Calculated properties

According to r2SCAN+rVV10, triclinic La6OsCl10 (P-1) has a bulk modulus divided by modulus of rigidity of 1.79, a longitudinal sound velocity of 3.17 km/s, a S-wave velocity VS of 1.79 km/s, an average sound velocity of 1.99 km/s, a Debye temp. of 192 K and a glass limit of κ_lat of 0.39 W/m·K. According to r2SCAN+rVV10, C10H7BF2N2O2 (P-1) has a bulk modulus divided by modulus of rigidity of 2.66, a longitudinal sound velocity of 3.46 km/s, a S-wave velocity VS of 1.73 km/s, an average sound velocity of 1.94 km/s, a Debye temp. of 271 K and a glass limit of κ_lat of 0.85 W/m·K. According to r²SCAN, Y2(CN2)3 (R-3c) has a bulk modulus divided by modulus of rigidity of 3.63, a longitudinal sound velocity of 6.30 km/s, a S-wave velocity VS of 2.83 km/s, an average sound velocity of 3.19 km/s, a Debye temp. of 375 K and a glass limit of κ_lat of 1.0 W/m·K. At the r²SCAN level, hexagonal Hf6CoSb2 (P-62m) (remark: metallic, and in good metals electrons carry most of the heat) shows a bulk modulus divided by modulus of rigidity of 1.70, a longitudinal sound velocity of 4.38 km/s, a S-wave velocity VS of 2.52 km/s, an average sound velocity of 2.79 km/s, a Debye temp. of 304 K and a glass limit of κ_lat of 0.70 W/m·K. At the r²SCAN level, tetragonal Ti2MnIr2AuAl2 (P-4m2) (remark: metallic, and in good metals electrons carry most of the heat) shows a bulk modulus divided by modulus of rigidity of 2.35, a longitudinal sound velocity of 5.41 km/s, a S-wave velocity VS of 2.82 km/s, an average sound velocity of 3.15 km/s, a Debye temp. of 387 K and a glass limit of κ_lat of 1.0 W/m·K. At the r²SCAN level, In7IrTaO8 (F-43m) (remark: metallic, and in good metals electrons carry most of the heat) shows a bulk modulus divided by modulus of rigidity of 2.41, a longitudinal sound velocity of 4.74 km/s, a S-wave velocity VS of 2.45 km/s, an average sound velocity of 2.74 km/s, a Debye temp. of 322 K and a glass limit of κ_lat of 0.83 W/m·K. According to r²SCAN, hexagonal Sc3IrAl3Si2 (P-62m) (remark: metallic, and in good metals electrons carry most of the heat) has a bulk modulus divided by modulus of rigidity of 1.35, a longitudinal sound velocity of 6.90 km/s, a S-wave velocity VS of 4.21 km/s, an average sound velocity of 4.65 km/s, a Debye temp. of 537 K and a glass limit of κ_lat of 1.3 W/m·K. At the r2SCAN+rVV10 level, tetragonal In2TeS2 (I41md) shows a bulk modulus divided by modulus of rigidity of 1.54, a longitudinal sound velocity of 2.89 km/s, a S-wave velocity VS of 1.71 km/s, an average sound velocity of 1.89 km/s, a Debye temp. of 179 K and a glass limit of κ_lat of 0.36 W/m·K. According to r²SCAN, orthorhombic GdC6N9 (Cmcm) has a bulk modulus divided by modulus of rigidity of 2.04, a longitudinal sound velocity of 4.45 km/s, a S-wave velocity VS of 2.43 km/s, an average sound velocity of 2.71 km/s, a Debye temp. of 332 K and a glass limit of κ_lat of 0.88 W/m·K. According to r2SCAN+rVV10, tetragonal MgCdZn2Te4 (I-42m) has a bulk modulus divided by modulus of rigidity of 2.58, a longitudinal sound velocity of 3.65 km/s, a S-wave velocity VS of 1.84 km/s, an average sound velocity of 2.07 km/s, a Debye temp. of 196 K and a glass limit of κ_lat of 0.41 W/m·K. According to r2SCAN+rVV10, orthorhombic CaSn3Te4 (Cmmm) has a bulk modulus divided by modulus of rigidity of 1.66, a longitudinal sound velocity of 3.73 km/s, a S-wave velocity VS of 2.16 km/s, an average sound velocity of 2.39 km/s, a Debye temp. of 224 K and a glass limit of κ_lat of 0.44 W/m·K. At the r²SCAN level, Ti3Cu3O (Fd-3m) (remark: metallic, and in good metals electrons carry most of the heat) shows a bulk modulus divided by modulus of rigidity of 2.03, a longitudinal sound velocity of 6.44 km/s, a S-wave velocity VS of 3.51 km/s, an average sound velocity of 3.92 km/s, a Debye temp. of 503 K and a glass limit of κ_lat of 1.4 W/m·K.